First-principles data

Within r²SCAN on a learned potential's paths, germanium vacancy hopping in CrB-type YGe [Cmcm] (path: the easiest that leads in all three directions) is found to have an activation energy for migration in all three dimensions of 3.48 eV.
Interstitial copper diffusion in epsilon1-Cu₃Ge (path: the easiest that leads in all three directions) was studied in r²SCAN on a learned potential's paths, where its activation energy for migration in all three dimensions equals 0.21 eV.
Within r²SCAN on a learned potential's paths, interstitial sulfur diffusion in orthorhombic Sc₂SbS [Pnma] (path: the easiest that leads in all three directions) is found to have an activation energy for migration in all three dimensions of 1.10 eV.
Within r²SCAN on a learned potential's paths, copper vacancy hopping in mcbirneyite (Cu₃V₂O₈) (ion charge: 2, path: the easiest that leads in all three directions) is found to have an activation energy for migration in all three dimensions of 1.49 eV.
Within r²SCAN+U on a learned potential's paths, Y migration by the vacancy mechanism in YCrTeO6 [P-31c] (charge: 3, path: the easiest that leads in all three directions) is found to have an activation energy for migration in all three dimensions of 4.08 eV.
Within r²SCAN+rVV10 on a learned potential's paths, silver vacancy hopping in tetragonal AgMg₂AlSe₄ [I4̄2m] (ion charge: 1, path: the easiest that leads in all three directions) is found to have an activation energy for migration in all three dimensions of 1.71 eV.
Interstitial lithium diffusion in lithiowodginite (LiTa₃O₈) (ion charge: 1, path: the easiest that leads in all three directions) was studied in r²SCAN on a learned potential's paths, where its activation energy for migration in all three dimensions equals 1.13 eV.
Within r²SCAN+rVV10 on a learned potential's paths, Sr migration by the vacancy mechanism in Sr3Al2As4 [C2/c] (charge: 2, path: the easiest that leads in all three directions) is found to have an activation energy for migration in all three dimensions of 1.93 eV.
Within r²SCAN on a learned potential's paths, oxygen vacancy hopping in orthorhombic LaYO₃ [Ibca] (ion charge: -2, path: the easiest that leads in all three directions) is found to have an activation energy for migration in all three dimensions of 0.87 eV.
Co migration by the interstitial mechanism in TaCoP [Pnma] (path: the easiest that leads in all three directions) was studied in r²SCAN on a learned potential's paths, where its activation energy for migration in all three dimensions equals 1.65 eV.
Within r²SCAN on a learned potential's paths, interstitial calcium diffusion in β-Ca (path: the easiest that leads in all three directions) is found to have an activation energy for migration in all three dimensions of 0.17 eV.
Within r²SCAN on a learned potential's paths, oxygen vacancy hopping in tetragonal ordered PbZr₀.₂₅Ti₀.₇₅O₃ [I4mm] (ion charge: -2, path: the easiest that leads in all three directions) is found to have an activation energy for migration in all three dimensions of 1.22 eV.
Within r²SCAN on a learned potential's paths, interstitial ruthenium diffusion in tetragonal ZrCoRu₂B [P4/mmm] (path: the easiest that leads in all three directions) is found to have an activation energy for migration in all three dimensions of 1.04 eV.
Interstitial oxygen diffusion in orthorhombic Sc₂InO [Cmcm] (path: the easiest that leads in all three directions) was studied in r²SCAN on a learned potential's paths, where its activation energy for migration in all three dimensions equals 2.27 eV.
Interstitial fluorine diffusion in tetragonal Ba₂Mn₂OSe₂F₂ [I4/mmm] (ion charge: -1, path: the easiest that leads in all three directions) was studied in r²SCAN on a learned potential's paths, where its activation energy for migration in all three dimensions equals 1.93 eV.
Within r²SCAN on a learned potential's paths, interstitial germanium diffusion in C54 TiGe₂ (path: the easiest that leads in all three directions) is found to have an activation energy for migration in all three dimensions of 0.20 eV.
Lead vacancy hopping in orthorhombic PbZrO₃ [Amm2] (ion charge: 2, path: the easiest that leads in all three directions) was studied in r²SCAN on a learned potential's paths, where its activation energy for migration in all three dimensions equals 3.13 eV.
Interstitial fluorine diffusion in monoclinic RbThSe₂F [P2₁/m] (ion charge: -1, path: the easiest that leads in all three directions) was studied in r²SCAN+rVV10 on a learned potential's paths, where its activation energy for migration in all three dimensions equals 1.39 eV.
Mo migration by the vacancy mechanism in A15 Mo3Ge [Pm-3n] (path: the easiest that leads in all three directions) was studied in r²SCAN on a learned potential's paths, where its activation energy for migration in all three dimensions equals 3.22 eV.
Within r²SCAN+rVV10 on a learned potential's paths, Cs migration by the vacancy mechanism in Cs2MnVS4 [Fddd] (charge: 1, path: the easiest that leads in all three directions) is found to have an activation energy for migration in all three dimensions of 0.74 eV.
Copper vacancy hopping in orthorhombic K₂CuAs [Cmcm] (ion charge: 1, path: the easiest that leads in all three directions) was studied in r²SCAN+rVV10 on a learned potential's paths, where its activation energy for migration in all three dimensions equals 2.76 eV.
Sr migration by the interstitial mechanism in Sr3Au2 [R-3] (path: the easiest that leads in all three directions) was studied in r²SCAN on a learned potential's paths, where its activation energy for migration in all three dimensions equals 0.24 eV.
Within r²SCAN+rVV10 on a learned potential's paths, chlorine vacancy hopping in tetragonal K₂PtCl₄ [P4/mmm] (ion charge: -1, path: the easiest that leads in all three directions) is found to have an activation energy for migration in all three dimensions of 2.14 eV.
Within r²SCAN on a learned potential's paths, zinc vacancy hopping in orthorhombic ZnSiN₂ [Pna2₁] (ion charge: 2, path: the easiest that leads in all three directions) is found to have an activation energy for migration in all three dimensions of 1.10 eV.
Barium vacancy hopping in hexagonal Ba₂InAlO₅ [P6₃/mmc] (ion charge: 2, path: the easiest that leads in all three directions) was studied in r²SCAN on a learned potential's paths, where its activation energy for migration in all three dimensions equals 2.76 eV.
Within r²SCAN+rVV10 on a learned potential's paths, tellurium vacancy hopping in monoclinic Ti₃Te₄ [C2/m] (path: the easiest that leads in all three directions) is found to have an activation energy for migration in all three dimensions of 2.10 eV.
Within r²SCAN+rVV10 on a learned potential's paths, La migration by the interstitial mechanism in LaTe3 [Cmcm] (path: the easiest that leads in all three directions) is found to have an activation energy for migration in all three dimensions of 4.25 eV.
Within r²SCAN on a learned potential's paths, interstitial zinc diffusion in ZnO (ion charge: 2, path: the easiest that leads in all three directions) is found to have an activation energy for migration in all three dimensions of 0.41 eV.
Within r²SCAN+U on a learned potential's paths, magnesium vacancy hopping in orthorhombic MgV₂O₅ [Cmcm] (ion charge: 2, path: the easiest that leads in all three directions) is found to have an activation energy for migration in all three dimensions of 3.62 eV.
Interstitial copper diffusion in stannite Cu₂CdSnS₄ [I4̄2m] (ion charge: 1, path: the easiest that leads in all three directions) was studied in r²SCAN on a learned potential's paths, where its activation energy for migration in all three dimensions equals 0.20 eV.
Oxygen vacancy hopping in orthorhombic YScO₃ [Ibca] (ion charge: -2, path: the easiest that leads in all three directions) was studied in r²SCAN on a learned potential's paths, where its activation energy for migration in all three dimensions equals 0.97 eV.
Zinc vacancy hopping in orthorhombic SrZnO₂ [Pnma] (ion charge: 2, path: the easiest that leads in all three directions) was studied in r²SCAN on a learned potential's paths, where its activation energy for migration in all three dimensions equals 4.15 eV.